Calculated properties

formula; symmetry; system; theory; result
BaMgZn2; Amm2; -; r2SCAN+SOC; "DOS within ~0.2 eV of E_F 0.612 states/eV per atom; avg. Fermi velocity v_F 5.097 10⁵ m/s"
Lu2In2S; R-3m; on the lattice of Sc2In2S; HSE06; DOS within ~0.2 eV of E_F 0.420 states/eV per atom